Crystal  Symmetry  System  Functional  Remark  Result
the reaction CH2NC* → CH2* + CN* on Si-terminated CoSi2(111)  -  -  harmonic transition-state theory on RPBE//rev-vdW-DF2  -  log10 of the forward rate constant in s⁻¹ (200 °C) 3.0; log10 of the forward rate constant in s⁻¹ (300 °C) 4.9; log10 of the forward rate constant in s⁻¹ (400 °C) 6.2; log10 of the backward rate constant in s⁻¹ (300 °C, per site at unit coverages) 3.0
Al–Ge pair (neutral atoms, isolated)  -  lowest electronic state found, classical scattering by the repulsive part of the potential, by centre-of-mass energy  scalar-relativistic ωB97M-V  not checked against measurements  momentum-transfer cross section (at 100 eV) 3.10 Å²; momentum-transfer cross section (at 300 eV) 1.80 Å²; momentum-transfer cross section (at 1000 eV) 0.905 Å²; momentum-transfer cross section (at 3000 eV) 0.416 Å²
iridium in place of an ruthenium atom in amorphous Ru50Zr50  -  mean over sites  DFT-r2SCAN  this method missed its lab check; a learned potential made the glass; sites were chosen for an easy hop of the host's atom  activation energy of the vacancy hop relative to Ru's own (barrier difference less binding) 0.11 eV
gaseous W(CO)4(SMe2)  -  name: tetracarbonyl(dimethyl sulfide)tungsten  ωB97X-D3(BJ)  -  zero-point energy 3.043 eV
brookite TiO2 with 1 Mg substituting for Ti and 1 O vacancy per 8 formula units  -  lowest arrangement found, stress-free  DFT (LDA)  the same calculation in r2SCAN+rVV10 missed its lab check; these methods wrongly put other TiO2 phases below rutile; the brookite cell's phonons weren't tested  energy relative to the rutile phase -16.1 meV per formula unit
methyl-terminated amorphous SiO2 with residual OH (2.8 Si-CH3 and 1.4 OH per nm²), a model of SiOCH  -  reaction Ru(chd)(CO)3 → Ru(chd)(CO)2* + CO (Ru(chd)(CO)3 = tricarbonyl(1,3-cyclohexadiene)ruthenium), 1.45 nm² cell  rev-vdW-DF2//r2SCAN+rVV10  r2SCAN+rVV10 missed its lab check on barriers; one patch of a glass that a learned potential made; the slab may have a lower form  activation barrier (from the adsorbed state) 1.54 eV; transition-state energy (relative to the separated reactants) 0.95 eV
CHCOH adsorbed on Cu(111)  -  -  rev-vdW-DF2  this method missed its lab check  adsorption energy (negative if bound) -1.96 eV; formation energy (against CH4(g), H2O(g) and H2(g)) 3.54 eV
the reaction SiH2CH3* → CH3* + SiH2* on Ni/Si-terminated NiSi(111)  -  -  optB88-vdW//rev-vdW-DF2  the same calculation in rev-vdW-DF2 missed its lab check  activation barrier from the adsorbed reactant 1.00 eV
Ru  P6_3/mmc, No. 194  substitutional manganese (Mn_Ru)  r2SCAN + defect scattering theory  it's magnetic in only some functionals  residual resistivity in the dilute limit (averaged over directions) 3.32 μΩ cm per at.%; residual resistivity in the dilute limit (along a) 3.49 μΩ cm per at.%; residual resistivity in the dilute limit (along c) 2.98 μΩ cm per at.%
face-centered cubic Co  -  substitutional molybdenum (Mo_Co)  RPBE  this method missed its lab check  change in formation energy at a hydrostatic volume change of -1.5% 80 meV; change in formation energy at a hydrostatic volume change of +1.5% -76 meV; change in formation energy at -2% biaxial strain in the (111) plane 163 meV; change in formation energy at +2% biaxial strain in the (111) plane -135 meV; change in formation energy at -1% strain under uniaxial stress along [100] 15 meV; change in formation energy at +1% strain under uniaxial stress along [100] -14 meV
bulk P4mm PbTiO3  -  at -2% biaxial strain in its (001) plane  r2SCAN+rVV10  not checked against measurements  spontaneous polarization normal to (001) 110.5 μC/cm²
amorphous InGaZnO4 with 6.9×10¹⁴ OH/cm²  -  reaction O-H* + SiMe3(NMe2) → O-SiMe3* + HNMe2 (first ligand exchange), 1.16 nm² cell  r2SCAN+rVV10  not checked against measurements; one patch of a glass that a learned potential made  adsorption energy before reaction (negative if bound) -1.02 eV; reaction energy (from the separated reactants to the separated products) -0.94 eV; reaction energy (from the separated reactants to the separated products, at the best site found) -1.07 eV; reaction energy (from the separated reactants to the adsorbed products, before desorption) -1.50 eV; desorption energy of the gaseous product 0.56 eV
gas-phase dissociative attachment (e + HfH3(SH) → SH⁻ + HfH3)  -  -  CCSD(T)//ωB97X-D3(BJ)  not checked against measurements  thermochemical threshold energy at 0 K 2.09 eV
lithium and vanadium co-doped AlN, hexagonal BN-like polymorph with planarity enforced, 4.17% and 4.17% of cation sites respectively  -  stress-free, one quasi-random Al44Li2V2N48 cell  DFT (LDA)  not checked against measurements  lattice constant a 3.278 Å; lattice constant c 4.113 Å
Mo(CH2CHCH2)Cp(CO)2 adsorbed on Mo(110) precovered with 4.6 H per nm²  -  1.75 nm² cell  rev-vdW-DF2  this method missed its lab check on clean surfaces; a bond is so stretched that an adsorbate may be little more than its pieces; an adsorbed state may be short-lived; it may split as it lands  change in adsorption energy from the clean surface (positive if weaker) 0.07 eV
amorphous InGaZnO_x (In/Ga/Zn molar ratio 10/1/1)  -  O atom (bonded to 3 In; 2.77 Å from the defect) at interstitial H (charge -1; as H on metal; nearest metals In at 1.8 Å, In at 2.7 Å, In at 2.7 Å, In at 3.1 Å and In at 3.1 Å)  DFT-r2SCAN  not checked against measurements; a learned potential made the glass; usually not the lowest form at this charge; without the cell's charged background, about 0.2 eV higher per unit of positive charge; with the core hole its sign may differ  initial-state O 1s binding-energy shift (relative to its element's mean in the defect-free film) -0.06 eV; initial-state O 1s binding-energy shift (relative to the same atom without the defect) -0.02 eV
SiOₓ glass (x = 1.5, simulated as Si44O66)  -  reaction Si-O + H2O → Si-OH + H-O of one molecule with one Si-O bond, at one 1.6 Å bond picked as typical, with the attacked Si bonded to 4 O, and the leaving O to 2 Si at an angle of 156° to the bond, in the product  r2SCAN+rVV10  the glass is a bond-switching model; the attacked bond doesn't fully break  Bader charge of the attacked Si 3.28 e; Bader charge of the leaving O -1.52 e; Bader charge of the molecule's O -1.43 e; Bader charge of the transferred H 0.68 e
Mo substituting for Si at the coincidence interface of tetragonal MoSi2(110) with two sheets of graphene  -  one antisite atom per 0.71 nm², matched at 4:13 surface cells, rotated by 13.9°, graphene strained by 2.1% and 1.8%  r2SCAN+rVV10  not checked against measurements; an idealized interface, with no sites tried inside the graphene; may not be fully relaxed  free-surface segregation energy from a substitutional site in bulk MoSi2 (negative if bound) (antisite atom on the MoSi2 fracture surface) -3.00 eV
the reaction SiCH3* → CH3* + Si* on Co/Si-terminated CoSi(100)  -  -  harmonic transition-state theory on RPBE//rev-vdW-DF2  -  log10 of the forward rate constant in s⁻¹ (200 °C) 2.3; log10 of the forward rate constant in s⁻¹ (300 °C) 4.1; log10 of the forward rate constant in s⁻¹ (400 °C) 5.3; log10 of the backward rate constant in s⁻¹ (300 °C, per site at unit coverages) 7.2
GaN  -  vacancy on the nitrogen sublattice neighboring scandium at the gallium position (V_N–Sc_Ga), net spin 1 μB at charge +2 and 0 μB at charge +1  DFT-r2SCAN  one charge would lose its carrier to a band  mass-weighted displacement ΔQ between the charge states (+2/+1) 3.36 amu^½ Å; largest displacement of an atom between the charge states (+2/+1) 0.25 Å
Pca2₁ ZrO2 with 6.25% Gd on cation sites and 3.12% F on anion sites  -  stress-free, one quasi-random Zr30Gd2O62F2 cell, single domain, axis 1 the long one and 3 along the polarization as counted from fluorite  DFT-PBEsol  not checked against measurements  piezoelectric constant e33 -1.46 C/m²; piezoelectric constant e31 -1.47 C/m²; piezoelectric constant e32 -1.63 C/m²; piezoelectric constant e15 -0.24 C/m²; piezoelectric constant e24 0.80 C/m²
LaPdGa6  P4/mmm  r2SCAN structure  HSE06 + Boltzmann transport with a constant mean free path  the same calculation in r2SCAN missed its lab check; so anisotropic that a polycrystal's value can lie far from the mean  ordinary weak-field Hall coefficient at 295 K (negative if electron-like) (field along a) 8.06 ×10⁻¹⁰ m³/C; ordinary weak-field Hall coefficient at 295 K (negative if electron-like) (field along c) 4.87 ×10⁻¹⁰ m³/C; ordinary weak-field Hall coefficient at 295 K (negative if electron-like) (averaged over directions) 7.00 ×10⁻¹⁰ m³/C
amorphous InGaZnO_x (In/Ga/Zn molar ratio 1/2/1)  -  Ga atom (bonded to 4 O; 3.76 Å from the defect) at interstitial H (charge -1; as a hydroxyl; nearest metals In at 2.5 Å, In at 2.6 Å, In at 2.6 Å, Ga at 2.9 Å and In at 3.0 Å)  DFT-r2SCAN  such values missed their lab check; a learned potential made the glass; it may ionize in a larger cell; metals trap two of the electrons, and in HSE06 such forms are almost never as stable as charge +1; includes a lasting rearrangement of the glass  quadrupole coupling C_Q of ⁷¹Ga -12.1 MHz; field-gradient asymmetry η 0.43
Ge dangling bond back-bonded to three Ge atoms near the GeO2/Ge(001) interface  -  1.5 Å into the Ge from interface 2, total charge 0, reaction: Ge• + HF → Ge-F + H  HISS  one path at one site in one model; the released atom ends up bonded, not free; not checked against measurements  energy of the final state relative to the neutral dangling bond alone and HF in the gas 0.58 eV; reaction energy from separated reactants to separated products 1.69 eV
Cl-loss channel forming NbCl4(CO)⁻ in DEA to gaseous NbCl5(CO)  -  -  B2GP-PLYP-D3(BJ)//ωB97X-D3(BJ)  not checked against measurements  thermochemical threshold energy at 0 K 0.06 eV
Al on Ti's site in a stack of amorphous Al2O3 between TiN(001) electrodes  -  in the electrode's outer plane at interface 1, at a site bonded to 5 N + 1 O, 8.6×10¹³ per cm²  LAK  one site in one model  Bader charge of the Al atom 2.55 e
bare (0001) face of beta-Si3N4  -  surface N atom (bonded to H and 2 Si; 0.3 Å below the adsorbate-free surface's top heavy atom) beside reacted HF (split into F (on Si) and H (on N)), coverage 0.67 per nm²  PBEsol ΔSCF on r2SCAN+rVV10 geometries  its lab check passed, but had no case like this; the surface is metastable, as it has a lower form; other products may be lower  core-level N 1s binding energy (from the vacuum level of the adsorbate-free surface, calibrated to one measured line) 403.74 eV; core-level N 1s binding-energy shift (relative to the substrate's own line) 0.93 eV
AlSb  F-43m  Ge on Sb's site, charge -1, no free-carrier scattering, 1e20 defects/cm³  PBEsol (partly with r2SCAN force constants) + T-matrix and Boltzmann transport  the same calculation in r2SCAN missed its lab check on dopants that give free carriers; the defect's scattering is probably a little low  lattice thermal conductivity at 200 K 50.3 W/(m K); lattice thermal conductivity at 400 K 23.9 W/(m K); lattice thermal conductivity at 600 K 15.0 W/(m K)
zinc-blende GaAs  F-43m  vacancy of As next to interstitial H, charge 0, atom: Ga with 3 As at 2.40 to 2.41 Å, 2.9 Å from the defect  r2SCAN ΔSCF  such values missed their lab check, which had only other elements; one k-point can split like atoms by about 0.3 eV  core-level Ga 2p binding-energy shift (relative to the perfect crystal) 0.46 eV; initial-state part of the Ga 2p shift (relative to the perfect crystal) 0.60 eV; final-state (screening) part of the Ga 2p shift (relative to the perfect crystal) -0.14 eV
Si(100)-(2×1), with one H on each dimer atom  -  etch step (*Si)2(*SiH)SiH + HF(g) + HF(g) → (*Si)2(*SiH)SiF + HF(g) + H2(g) (HF replacing H, with a second HF as the proton's relay), 1.18 nm² cell  HSE06-D3(BJ)//r2SCAN+rVV10  r2SCAN+rVV10 missed its lab check on barriers  activation barrier (from the adsorbed state) 1.33 eV; transition-state energy (relative to the separated reactants) 0.86 eV; reverse barrier (from the adsorbed products) 2.09 eV
In_Ga defect in a free-standing GaS monolayer  -  -  dielectric-dependent range-separated hybrid r2SCAN  the defect holds the carrier little better than the perfect sheet does; such values missed their lab check  transition level above valence band (+2/+1) -0.38 eV; transition level below conduction band (+2/+1) 4.68 eV; transition level relative to the vacuum level (+2/+1) -7.72 eV; transition level above valence band (+1/0) 0.23 eV; transition level below conduction band (+1/0) 4.06 eV; transition level relative to the vacuum level (+1/0) -7.11 eV
gas-phase dissociative electron attachment e⁻ + PMe2(NHtBu) → PMe(NHtBu) + CH3⁻  -  -  r2SCAN-D4//ωB97X-D3(BJ)  not checked against measurements  thermochemical threshold energy at 0 K 2.78 eV